At the rev-vdW-DF2 level, CH3CH2OH(ads) → CH3CH2O(ads) + H(ads) on Rh(111) at a CO precoverage of 9.9 nm⁻² (supercell area of 1.01 nm²) shows an O-H bond length in the transition state (breaking bond) of 1.60 angstrom, an abs(ν_imag) at the TS, rigid slab of 725 1/cm, a net adsorbate charge at the transition state from Bader analysis of -0.12 e and a ZPVE correction to the forward barrier height of -0.23 eV.
According to r2SCAN meta-GGA, an In atom (bonded to 5 O; 2.52 Å from the defect) at an O vacancy (charge 0; the missing O was bonded to 4 In; nearest metals In at 2.0 Å, In at 2.0 Å, In at 2.5 Å, In at 3.0 Å and Zn at 3.4 Å) in amorphous oxide with a metal composition of In:Ga:Zn = 10:1:1 (remark: not checked against measurements; a learned potential made the glass; it may ionize in a larger cell; with the core hole its sign may differ) has an initial-state In 1s binding energy relative to the average for indium in the defect-free film of 0.15 eV and an initial-state ΔBE(In 1s) vs. the same atom without the defect of 0.12 eV.
According to optB88-vdW//rev-vdW-DF2, a CH3CH(CH3)O overlayer on the Al-terminated (110) face of γ-TiAl (supercell area of 1.37 nm²) (remark: not checked against measurements) has an E_f/adsorbate (mean) at 0.7 per nm², gas references CH4, H2O and H2 of 0.47 eV, an E_f/adsorbate (mean) at 1.5 per nm², gas references CH4, H2O and H2 of 0.48 eV, an E_f/adsorbate (mean) at 2.2 per nm², gas references CH4, H2O and H2 of 0.47 eV, an E_f/adsorbate (mean) at 2.9 per nm², gas references CH4, H2O and H2 of 0.50 eV, an E_f/adsorbate (mean) at 3.7 per nm², gas references CH4, H2O and H2 of 0.47 eV and an E_f/adsorbate (mean) at 4.4 per nm², gas references CH4, H2O and H2 of 0.47 eV.
At the HSE06 on r²SCAN geometries level, an O atom (bonded to 2 In and 1 Ga; 3.80 Å from the defect) at interstitial H (charge -1; as a hydroxyl; nearest metals Zn at 2.5 Å, Ga at 2.5 Å, In at 2.7 Å, In at 2.8 Å and Ga at 3.0 Å) in amorphous oxide with a metal composition of In:Ga:Zn = 3:2:1 (remark: such values missed their lab check; a learned potential made the glass; metals trap two of the electrons, and in HSE06 such forms are almost never as stable as charge +1) shows an oxygen-17 quadrupolar coupling C_Q of 5.54 MHz.